compound; space group; case; method; remark; energy of substitution [eV]
tetragonal perovskite HfSrO3; -; ruthenium at the hafnium position (RuHf), 1 out of 6; hybrid DFT (HSE06); doubtful: it includes the strain energy of another functional's geometry; 8.18
AgCu6; I4/mmm; Zn substituting for Ag, 1 in 5; hybrid DFT (HSE06); -; -0.50
ZrNbO4F; P2221; Cl substituting for O (next to 1 Nb), 1 in 16; optPBE-vdW; doubtful: it includes the strain energy of another functional's geometry; 2.58
Zn2PN3; Cmc21; Pb substituting for Zn, 1 in 12; hybrid DFT (HSE06); -; 4.07
Zr3Ge2; P4/mbm; hafnium at the zirconium position (HfZr) (4-fold site), 1 out of 18; optB88-vdW; doubtful: it includes the strain energy of another functional's geometry; 0.08
NbMo5Ir2; P-4m2; Fe substituting for Mo (site 1 of 2), 1 in 20; DFT (r2SCAN); -; 0.33
MgCu2SnSe4; I-4; Pb substituting for Sn, 1 in 4; MACE-MPA-0 (machine-learned potential); -; 0.63
CuIr3Hf4; I4/mmm; silver at the iridium position (AgIr) (8-fold site), 1 out of 12; DFT (PBEsol); -; 2.09
D019 Co3Mo; -; tungsten at the cobalt position (WCo), 1 out of 18; DFT (PBEsol); -; 1.23
Y2CBr2; R-3m; arsenic at the carbon position (AsC), 1 out of 7; HSE06+D3(BJ); doubtful: it includes the strain energy of another functional's geometry; -1.78
AlGaInAs3; P3m1; tin at the arsenic position (SnAs) (next to 1 Al and 3 Ga), 1 out of 12; PET-MAD-S 1.6 (machine-learned potential); -; 1.76
VNb4C5; C2/m; sulfur at the carbon position (S_{C}) (next to 4 Nb and 2 V), 1 out of 15; vdW-DF3-opt2; doubtful: it includes the strain energy of another functional's geometry; -0.19
TaY3O7; Cmcm; hafnium at the tantalum position (HfTa), 1 out of 4; DFT-LDA; doubtful: it includes the strain energy of another functional's geometry; 0.64
SnZnCu4; F-43m; gallium at the tin position (GaSn), 1 out of 4; DFT (r2SCAN); doubtful; 0.15
CrIr7; Fm-3m; Co substituting for Cr, 1 in 4; r2SCAN+rVV10; doubtful: the cells may be in different spin or electronic states, so their differences needn't come from the stated change; 1.10
In2ZnCu2S5; P1; mercury at the indium position (HgIn) (site 1 of 2), 1 out of 8; DFT-LDA; doubtful: it includes the strain energy of another functional's geometry; 1.28
Al5ZnS8; F-43m; selenium at the sulfur position (SeS) (next to 3 Al and 1 Zn), 1 out of 32; rMS-RPBEl; doubtful: it includes the strain energy of another functional's geometry; 0.47
WHfSi; Pnma; carbon at the silicon position (CSi), 1 out of 8; DFT (PBEsol); -; 2.17
NbTi5C3; C2/m; hafnium at the titanium position (HfTi) (site 2 of 4), 1 out of 20; DFT (PBEsol); -; 0.24
Pd3Pt2NiGe3; Pm; Si substituting for Pt (4-fold site), 1 in 8; MACE-MPA-0 (machine-learned potential); -; 1.78
FeUC2; P4/nmm; zirconium at the uranium position (ZrU), 1 out of 8; DFT (PBEsol); -; -1.00
HfSb2; I4/mcm; titanium at the hafnium position (TiHf), 1 out of 8; hybrid DFT (HSE06); -; 0.18
NiPt2PdGe2; P3m1; gold at the platinum position (AuPt) (next to 4 Ge, 3 Pd and 3 Pt), 1 out of 12; r2SCAN+SOC; -; 0.89
Zr2N2Te; P-3m1; tantalum at the zirconium position (TaZr), 1 out of 12; DFT (r2SCAN); -; 1.97